DFT results

Calculations on an O vacancy (charge +1; the missing O was bonded to 3 In and 1 Ga; nearest metals In at 2.3 Å, Ga at 2.3 Å, In at 2.4 Å, In at 2.5 Å and In at 3.6 Å) in InGaZnO<sub>4</sub> (amorphous, low density, 4.75 g/cm³) with LAK on r2SCAN geometries (remark: not checked against measurements; a learned potential made the glass; this form is never the stable one in HSE06) yield a square root of the second central moment of the full EPR spectrum due to In, Ga and H hyperfine interactions of 265.1 mT, a root-mean-square width of the entire electron spin resonance spectrum arising from indium, gallium and hydrogen hyperfine interactions (neglecting the nucleus that broadens it most) of 100.6 mT and a spin participation number divided by the number of atoms in the cell (N ≈ 170) of 0.059.

With HSE06 on r2SCAN geometries, we obtain for an O vacancy holding one H (charge 0; as H on metal; the missing O was bonded to 3 Ga; nearest metals Ga at 1.8 Å, Ga at 1.8 Å, Ga at 1.9 Å, Ga at 3.1 Å and Ga at 3.7 Å) in Ga<sub>2</sub>O<sub>3</sub> in the amorphous state (remark: not checked against measurements; a learned potential made the glass; this form is never the stable one in HSE06) a square root of the second central moment of the full EPR spectrum due to In, Ga and H hyperfine interactions of 99.6 mT, a root-mean-square width of the entire electron spin resonance spectrum arising from indium, gallium and hydrogen hyperfine interactions (neglecting the nucleus that broadens it most) of 9.9 mT and a spin participation number divided by the number of atoms in the cell (N ≈ 180) of 0.027.

With r2SCAN meta-GGA, we obtain for an O vacancy holding one H (charge 0; as H on metal; the missing O was bonded to 2 In and 2 Zn; nearest metals In at 1.8 Å, In at 2.0 Å, In at 2.5 Å, Zn at 2.5 Å and Zn at 2.8 Å) in amorphous In-Ga-Zn oxide (In:Ga:Zn = 5:1:6) (remark: not checked against measurements; a learned potential made the glass; it may ionize in a larger cell; this form is never the stable one in HSE06) a square root of the second central moment of the full EPR spectrum due to In, Ga and H hyperfine interactions of 285.9 mT, a root-mean-square width of the entire electron spin resonance spectrum arising from indium, gallium and hydrogen hyperfine interactions (neglecting the nucleus that broadens it most) of 82.0 mT and a spin participation number divided by the number of atoms in the cell (N ≈ 160) of 0.073.

Calculations on an O vacancy holding one H (charge 0; as H on metal; the missing O was bonded to 1 In and 2 Ga; nearest metals Ga at 1.9 Å, In at 1.9 Å, Ga at 2.1 Å, Ga at 3.1 Å and Ga at 3.6 Å) in amorphous 2:3:1 indium-gallium-zinc oxide with LAK on r2SCAN geometries (remark: not checked against measurements; a learned potential made the glass; this form is never the stable one in HSE06) yield a square root of the second central moment of the full EPR spectrum due to In, Ga and H hyperfine interactions of 146.4 mT, a root-mean-square width of the entire electron spin resonance spectrum arising from indium, gallium and hydrogen hyperfine interactions (neglecting the nucleus that broadens it most) of 80.1 mT and a spin participation number divided by the number of atoms in the cell (N ≈ 170) of 0.045.

With LAK on r2SCAN geometries, we obtain for an O vacancy (charge +1; the missing O was bonded to 3 Ga; nearest metals Ga at 1.8 Å, Ga at 2.0 Å, Ga at 2.1 Å, Zn at 3.3 Å and Zn at 3.6 Å) in amorphous GaZnO_x (Ga/Zn = 1/1) (remark: not checked against measurements; a learned potential made the glass; this form is never the stable one in HSE06) a square root of the second central moment of the full EPR spectrum due to In, Ga and H hyperfine interactions of 86.1 mT, a root-mean-square width of the entire electron spin resonance spectrum arising from indium, gallium and hydrogen hyperfine interactions (neglecting the nucleus that broadens it most) of 8.2 mT and a spin participation number divided by the number of atoms in the cell (N ≈ 160) of 0.039.

With r2SCAN meta-GGA, we obtain for an O vacancy (charge +1; the missing O was bonded to 2 Ga and 1 Zn; nearest metals Zn at 1.9 Å, Ga at 1.9 Å, Ga at 2.5 Å, Ga at 3.1 Å and Ga at 3.2 Å) in amorphous GaZnO_x (Ga/Zn = 2/1) (remark: not checked against measurements; a learned potential made the glass; this form is never the stable one in HSE06) a square root of the second central moment of the full EPR spectrum due to In, Ga and H hyperfine interactions of 71.7 mT, a root-mean-square width of the entire electron spin resonance spectrum arising from indium, gallium and hydrogen hyperfine interactions (neglecting the nucleus that broadens it most) of 3.6 mT and a spin participation number divided by the number of atoms in the cell (N ≈ 170) of 0.039.

With r2SCAN meta-GGA, we obtain for an O vacancy (charge +1; the missing O was bonded to 2 Ga and 2 Zn; nearest metals Ga at 1.8 Å, Ga at 1.9 Å, Zn at 2.5 Å, Zn at 2.7 Å and Zn at 3.3 Å) in amorphous 1:1:4 indium-gallium-zinc oxide (remark: not checked against measurements; a learned potential made the glass; it may ionize in a larger cell; this form is never the stable one in HSE06) a square root of the second central moment of the full EPR spectrum due to In, Ga and H hyperfine interactions of 88.1 mT, a root-mean-square width of the entire electron spin resonance spectrum arising from indium, gallium and hydrogen hyperfine interactions (neglecting the nucleus that broadens it most) of 41.2 mT and a spin participation number divided by the number of atoms in the cell (N ≈ 160) of 0.058.